{"formula": "HfZrVRe3", "sg": "P6_3mc", "xc": "DFT-LDA", "remark": "doubtful: it includes the strain energy of another functional's geometry", "mixing enthalpy with respect to P63/mmc Hf2VRe3 and P63/mmc Zr2VRe3 [meV/atom]": -0.029}